Simulation summary

Compound  Method  Remark  Result
amorphous Hf0.6La0.4O1.8 on 4H-SiC  r²SCAN with hybrid band edges  a learned potential made the glass; this method failed a lab check: barrier for electrons  conduction band discontinuity (Hf$_{0.6}$La$_{0.4}$O$_{1.8}$ relative to 4H-SiC) 0.264 eV
hexagonal WSe$_{2}$(0001)/rhombohedral Bi$_{2}$Te$_{3}$(0001) interface  r²SCAN+rVV10  -  work of separation per unit area 0.26 J m-2; minimum distance across the interface d$_{min}$ 3.64 Å; interface dipole barrier 0.00 eV